DFT results

According to LAK, Au4P4PbSi (space group #38) (remark: doubtful: it includes the strain energy of another functional's geometry) has an energy of mixing ΔE_mix (reference states: Au2PbP2 and Au2SiP2, both in space group Cmcm) of -17.37 meV atom⁻¹.